Simulation summary

Ag2Ga2SeS3 (space group C2), temperature: 400 by Boltzmann equation in r2SCAN => isotropic average of the lattice thermal conductivity tensor at 400 K (Boltzmann transport, r2SCAN meta-GGA) 0.61 W m-1 K-1, 400 K lattice thermal conductivity (LTC) in the lowest-κ direction from r2SCAN Boltzmann transport calculations 0.55 W m-1 K-1, lattice thermal conductivity anisotropy ratio κ_max/κ_min at 400 K (BTE, r2SCAN) 1.20, average relative linewidth ⟨Γ/ω⟩ at 400 K from the r2SCAN phonon Boltzmann equation 5.51 %, fraction of the phonon thermal conductivity carried by interband tunneling at 400 K (r2SCAN BTE) 23.62 %